First-principles data

At the HSE level, sulfur substituting for phosphorus in Na3As-type Li3P (1 out of 6) shows a calculated energy gap between occupied and unoccupied states of 0.000 eV.

At the HSE level, cobalt substituting for gallium in α-GaF3 (1 out of 8) shows a calculated energy gap between occupied and unoccupied states of 0.000 eV, a net magnetic moment of the simulation cell (spin only) of 4 μB and a max. atomic spin moment ms of 3.217 μB.

At the GGA-PBE level, In4PN3 [P-43m, cubic] shows a calculated energy gap between occupied and unoccupied states of 0.000 eV.

At the RPBE level, Ca4In4SbAs3 [R3m] shows a calculated energy gap between occupied and unoccupied states of 0.016 eV.

According to r²SCAN, a neutral sulfur vacancy defect (site 1 of 2) in Ga4TeSeS2 [P3m1, trigonal] (periodic cell with 32 atoms) has a calculated energy gap between occupied and unoccupied states of 0.000 eV.

According to r²SCAN, aluminum substituting for silicon (site 4 of 7) in ordered Ge0.125Si0.875 [Cm, monoclinic] (dopant: Al, 1.59%) has a calculated energy gap between occupied and unoccupied states of 0.000 eV.

At the DFT-LDA level, silicon substituting for boron in Al3BSb2As2 [Pmm2, orthorhombic] (1 out of 4) shows a calculated energy gap between occupied and unoccupied states of 0.000 eV.

At the DFT-LDA level, mercury substituting for gallium in GaAl2N3 [Cmc2_1, orthorhombic] (1 out of 4) shows a calculated energy gap between occupied and unoccupied states of 0.000 eV.

According to WC, a neutral antimony-on-indium antisite (next to 1 As and 3 Sb) in In2Ga3As3Sb2 [Cm, monoclinic] (periodic cell with 30 atoms) has a calculated energy gap between occupied and unoccupied states of 0.000 eV.

According to GFN1-xTB (tight binding), a neutral Ge vacancy (site 5 of 7) in Ge7Si3 [R3m] (30-atom cell) has a calculated energy gap between occupied and unoccupied states of 0.000 eV.

At the DFT-LDA level, a neutral indium vacancy defect (site 1 of 4) in In4GaAlAs6 [P1, triclinic] (periodic cell with 36 atoms) shows a calculated energy gap between occupied and unoccupied states of 0.000 eV.

According to GGA-PBE, a neutral iron-on-selenium antisite in marcasite-type FeSe2 [Pnnm, orthorhombic] (periodic cell with 24 atoms) has a calculated energy gap between occupied and unoccupied states of 0.071 eV.